At the DFT (r2SCAN) level, tetragonal Zn3Au4Nb [No. 123] shows a volume-normalised absorption cross-section of a small spherical particle in water over 400–700 nm of 17 μm²/μm³ and a volume-normalised absorption cross-section of a small spherical particle in water over 700–1350 nm of 3.1 μm²/μm³.
According to DFT (r2SCAN), tetragonal Pd3RhTi4 [No. 123] has a volume-normalised absorption cross-section of a small spherical particle in water over 400–700 nm of 16 μm²/μm³ and a volume-normalised absorption cross-section of a small spherical particle in water over 700–1350 nm of 5.1 μm²/μm³.
At the DFT (r2SCAN) level, cubic Ce3CBi [No. 221] shows a volume-normalised absorption cross-section of a small spherical particle in water over 400–700 nm of 13 μm²/μm³ and a volume-normalised absorption cross-section of a small spherical particle in water over 700–1350 nm of 10 μm²/μm³.
According to DFT (r2SCAN), orthorhombic Al3Ag2NiZrSc2 [No. 38] has a volume-normalised absorption cross-section of a small spherical particle in water over 400–700 nm of 17 μm²/μm³ and a volume-normalised absorption cross-section of a small spherical particle in water over 700–1350 nm of 5.8 μm²/μm³.
At the DFT (r2SCAN) level, tetragonal Ni4NbTi5 [No. 123] shows a volume-normalised absorption cross-section of a small spherical particle in water over 400–700 nm of 14 μm²/μm³ and a volume-normalised absorption cross-section of a small spherical particle in water over 700–1350 nm of 4.9 μm²/μm³.
At the r2SCAN+rVV10 level, monoclinic In2Ba2As2P [No. 12] shows a volume-normalised absorption cross-section of a small spherical particle in water over 400–700 nm of 8.6 μm²/μm³ and a volume-normalised absorption cross-section of a small spherical particle in water over 700–1350 nm of 5.7 μm²/μm³.
According to DFT (r2SCAN), tetragonal ZnY2Si2 [No. 127] has a volume-normalised absorption cross-section of a small spherical particle in water over 400–700 nm of 12 μm²/μm³ and a volume-normalised absorption cross-section of a small spherical particle in water over 700–1350 nm of 5.7 μm²/μm³.
At the DFT (r2SCAN) level, Zr2Ir3PtSi4 [P-4m2] shows a volume-normalised absorption cross-section of a small spherical particle in water over 400–700 nm of 14 μm²/μm³ and a volume-normalised absorption cross-section of a small spherical particle in water over 700–1350 nm of 4.5 μm²/μm³.
At the DFT (r2SCAN) level, orthorhombic Co3Ge [No. 63] shows a volume-normalised absorption cross-section of a small spherical particle in water over 400–700 nm of 16 μm²/μm³ and a volume-normalised absorption cross-section of a small spherical particle in water over 700–1350 nm of 5.7 μm²/μm³.
According to DFT (r2SCAN), tetragonal Be12Pt [No. 139] has a volume-normalised absorption cross-section of a small spherical particle in water over 400–700 nm of 11 μm²/μm³ and a volume-normalised absorption cross-section of a small spherical particle in water over 700–1350 nm of 5.7 μm²/μm³.
At the DFT (r2SCAN) level, Sr2Zn3Ga4Al [P-4m2] shows a volume-normalised absorption cross-section of a small spherical particle in water over 400–700 nm of 13 μm²/μm³ and a volume-normalised absorption cross-section of a small spherical particle in water over 700–1350 nm of 7.4 μm²/μm³.
At the DFT (r2SCAN) level, tetragonal Au4PdY5 [No. 123] shows a volume-normalised absorption cross-section of a small spherical particle in water over 400–700 nm of 32 μm²/μm³ and a volume-normalised absorption cross-section of a small spherical particle in water over 700–1350 nm of 5.6 μm²/μm³.
At the DFT (r2SCAN) level, orthorhombic Al3AuHf4 [No. 25] shows a volume-normalised absorption cross-section of a small spherical particle in water over 400–700 nm of 16 μm²/μm³ and a volume-normalised absorption cross-section of a small spherical particle in water over 700–1350 nm of 6.6 μm²/μm³.
According to DFT (r2SCAN), Ag2Zn4Al5 [Pbam] has a volume-normalised absorption cross-section of a small spherical particle in water over 400–700 nm of 5.9 μm²/μm³ and a volume-normalised absorption cross-section of a small spherical particle in water over 700–1350 nm of 1.2 μm²/μm³.
According to DFT (r2SCAN), Sr2Si [P63/mmc] has a volume-normalised absorption cross-section of a small spherical particle in water over 400–700 nm of 18 μm²/μm³ and a volume-normalised absorption cross-section of a small spherical particle in water over 700–1350 nm of 3.1 μm²/μm³.
At the DFT (r2SCAN) level, orthorhombic Cu6Mg6Sr [No. 71] shows a volume-normalised absorption cross-section of a small spherical particle in water over 400–700 nm of 26 μm²/μm³ and a volume-normalised absorption cross-section of a small spherical particle in water over 700–1350 nm of 1.6 μm²/μm³.
At the DFT (r2SCAN) level, Ba3Cu4Ga2 [C2/m] shows a volume-normalised absorption cross-section of a small spherical particle in water over 400–700 nm of 29 μm²/μm³ and a volume-normalised absorption cross-section of a small spherical particle in water over 700–1350 nm of 5.6 μm²/μm³.
At the DFT (r2SCAN) level, Ti2AuSi2 [P4/mbm] shows a volume-normalised absorption cross-section of a small spherical particle in water over 400–700 nm of 14 μm²/μm³ and a volume-normalised absorption cross-section of a small spherical particle in water over 700–1350 nm of 4.8 μm²/μm³.
At the r2SCAN+rVV10 level, orthorhombic Bi2In6Ir [No. 38] shows a volume-normalised absorption cross-section of a small spherical particle in water over 400–700 nm of 11 μm²/μm³ and a volume-normalised absorption cross-section of a small spherical particle in water over 700–1350 nm of 3.0 μm²/μm³.
According to DFT (r2SCAN), hexagonal ordered Zr0.5Ti0.5As [No. 186] has a volume-normalised absorption cross-section of a small spherical particle in water over 400–700 nm of 16 μm²/μm³ and a volume-normalised absorption cross-section of a small spherical particle in water over 700–1350 nm of 5.6 μm²/μm³.
According to DFT (r2SCAN), monoclinic Zr8C2N3 [No. 12] has a volume-normalised absorption cross-section of a small spherical particle in water over 400–700 nm of 17 μm²/μm³ and a volume-normalised absorption cross-section of a small spherical particle in water over 700–1350 nm of 6.3 μm²/μm³.
At the DFT (r2SCAN) level, cubic Zn4MoTi [No. 216] shows a volume-normalised absorption cross-section of a small spherical particle in water over 400–700 nm of 12 μm²/μm³ and a volume-normalised absorption cross-section of a small spherical particle in water over 700–1350 nm of 4.3 μm²/μm³.
At the DFT (r2SCAN) level, orthorhombic In2IrLa5 [No. 55] shows a volume-normalised absorption cross-section of a small spherical particle in water over 400–700 nm of 22 μm²/μm³ and a volume-normalised absorption cross-section of a small spherical particle in water over 700–1350 nm of 6.1 μm²/μm³.
At the r2SCAN+rVV10 level, orthorhombic PtMgSe2 [No. 71] shows a volume-normalised absorption cross-section of a small spherical particle in water over 400–700 nm of 6.7 μm²/μm³ and a volume-normalised absorption cross-section of a small spherical particle in water over 700–1350 nm of 0.74 μm²/μm³.
According to DFT (r2SCAN), RhPdAl [I4mm] has a volume-normalised absorption cross-section of a small spherical particle in water over 400–700 nm of 21 μm²/μm³ and a volume-normalised absorption cross-section of a small spherical particle in water over 700–1350 nm of 5.1 μm²/μm³.
According to DFT (r2SCAN), hexagonal Al3RhSc2 [No. 194] has a volume-normalised absorption cross-section of a small spherical particle in water over 400–700 nm of 17 μm²/μm³ and a volume-normalised absorption cross-section of a small spherical particle in water over 700–1350 nm of 4.7 μm²/μm³.
According to DFT (r2SCAN), Zr2VAlN [P4/mmm] has a volume-normalised absorption cross-section of a small spherical particle in water over 400–700 nm of 11 μm²/μm³ and a volume-normalised absorption cross-section of a small spherical particle in water over 700–1350 nm of 4.8 μm²/μm³.
At the DFT (r2SCAN) level, orthorhombic Ag2PtY5 [No. 55] shows a volume-normalised absorption cross-section of a small spherical particle in water over 400–700 nm of 25 μm²/μm³ and a volume-normalised absorption cross-section of a small spherical particle in water over 700–1350 nm of 6.2 μm²/μm³.
According to r2SCAN+rVV10, tetragonal SnHg2Cs2Cl4 [No. 139] has a volume-normalised absorption cross-section of a small spherical particle in water over 400–700 nm of 23 μm²/μm³ and a volume-normalised absorption cross-section of a small spherical particle in water over 700–1350 nm of 0.82 μm²/μm³.
According to DFT (r2SCAN), CaNiCuAl [R3m] has a volume-normalised absorption cross-section of a small spherical particle in water over 400–700 nm of 28 μm²/μm³ and a volume-normalised absorption cross-section of a small spherical particle in water over 700–1350 nm of 5.7 μm²/μm³.
At the DFT (r2SCAN) level, tetragonal AuRu2La3 [No. 123] shows a volume-normalised absorption cross-section of a small spherical particle in water over 400–700 nm of 13 μm²/μm³ and a volume-normalised absorption cross-section of a small spherical particle in water over 700–1350 nm of 4.9 μm²/μm³.
According to DFT (r2SCAN), La2Au6Ga3 [R-3c] has a volume-normalised absorption cross-section of a small spherical particle in water over 400–700 nm of 17 μm²/μm³ and a volume-normalised absorption cross-section of a small spherical particle in water over 700–1350 nm of 5.0 μm²/μm³.